Calculated properties

| compound | space group | case | theory | remark | result |
|---|---|---|---|---|---|
| NaN3 | C2/m | - | r²SCAN | - | mean atomic volume 14.0 Å³/atom |
| monoclinic Zr3Se4TeS | No. 8 | - | rVV10 | doubtful: the gap is so narrow that the bands may be inverted | m_e* 0.50 m0 |
| cubic ZrAuPdAl | No. 216 | - | r²SCAN | - | mean atomic volume 17.3 Å³/atom |
| tetragonal TlGe2Sb | No. 122 | - | optB88-vdW | doubtful: it includes the strain energy of another functional's geometry | heat of formation 0.24 eV atom⁻¹ |
| hexagonal PtIr2Cu3 | No. 187 | biaxially strained by +0.75% in the (0001) plane | r²SCAN | without LO-TO splitting | ω_max(Γ) 237 cm⁻¹ |
| tetragonal Sc2O2BrI | No. 99 | - | PET-OMat-S+D3(BJ) (machine-learned potential) | - | bulk modulus B 52 GPa |
| trigonal NbHf5C6 | No. 164 | - | PET-OMAD-S (machine-learned potential) | - | mean atomic volume 12.0 Å³/atom |
| rhombohedral BaSrLaTaO6 | No. 146 | - | GGA-PBEsol | - | directionally averaged hole effective mass (harmonic mean) 1.956 m0; polycrystalline shear modulus in the Voigt-Reuss-Hill approximation 50.02 GPa; Hill-averaged Young's modulus 132.6 GPa; highest Γ-point phonon frequency of the simulation cell 765.5 cm⁻¹; mixing energy relative to Ba2LaTaO6 and Sr2LaTaO6 in the R-3 structure 3.902 meV atom⁻¹; ν (Hill average) 0.326 |